In4AlAs4Sb [I-4m2], neutral As interstitial, 30-atom cell, from the pure elements by SG4 (remark: doubtful: it includes the strain energy of another functional's geometry) => defect formation energy 1.91 eV
YScAu2Ga2, (11-20) film, about 9 Å thick, with Hg for the outermost Au by r²SCAN => electronic density of states near the Fermi level (within about 0.2 eV) 0.644 states/eV per atom
NaAg5As2S8 [Pm] by r²SCAN => formation energy per atom -0.29 eV per atom
Sr2RbCsCl6 [Cmmm] by PBEsol+D3(BJ) => formation energy per atom -2.63 eV per atom
Al2Ir2La(100) surface [P4/nmm], d_slab = 10.7 Å by PET-OMat-S (machine-learned potential) => surface energy per unit area 1.40 J/m²
LaYCd6 [P4/mmm] by vdW-DF2 => formation energy per atom -0.29 eV per atom
AgLa2Si3(11-20) surface [P-6m2], d_slab = 8.4 Å by r²SCAN => surface energy per unit area 1.04 J/m²
AgBaSbSe3 [P2_1/m], magnesium on the antimony site (MgSb), 1/4 substitution by LDA (remark: doubtful: it includes the strain energy of another functional's geometry) => energy of substitution -1.68 eV